DFT results

ordered Ga₀.₃₇₅Al₀.₆₂₅P₀.₁₂₅As₀.₈₇₅ [Pm] by optB88-vdW (remark: doubtful: it includes the strain energy of another functional's geometry) -> formation energy -0.50 eV/atom
Ag₇Al [I4/mmm] by HSE06 hybrid DFT (remark: doubtful: it includes the strain energy of another functional's geometry) -> formation energy -0.02 eV/atom
VZn8 [I4/mmm] by MACE-MPA-0 (machine-learned potential) -> formation energy 0.02 eV/atom
ordered In₀.₆Al₀.₄P₀.₈Sb₀.₂ [R3m] by r2SCAN+D4 (remark: doubtful: it includes the strain energy of another functional's geometry) -> formation energy -0.38 eV/atom
Pd₄Cu₃Al₂ [P3̄m1] by PET-OMat-S (machine-learned potential) -> formation energy -0.53 eV/atom
Cu4Sn3Bi [Pmm2] by GGA-PBEsol -> formation energy -0.02 eV/atom
Zr2Pd2Cu2GaAl [P-4m2] by r2SCAN+SOC -> formation energy -0.59 eV/atom
V₂Sn₃S₁₀ [C2/m], freestanding sheet, 1-layer-thick film by PET-OMat-S (machine-learned potential) (remark: doubtful: it includes the strain energy of another functional's geometry) -> formation energy -0.53 eV/atom
CaRhAsF [P4/nmm] by r2SCAN+D3(BJ) -> formation energy -2.16 eV/atom
Ti₆CoS₂ [P6̄2m] by HSE06 hybrid DFT (remark: doubtful: it includes the strain energy of another functional's geometry) -> formation energy -0.80 eV/atom
Au3TaS4 [P-43m] by HSE06 hybrid DFT -> formation energy -0.42 eV/atom
VPd₅Au₂ [I4/mmm] by r2SCAN-L (remark: doubtful: it includes the strain energy of another functional's geometry) -> formation energy -0.14 eV/atom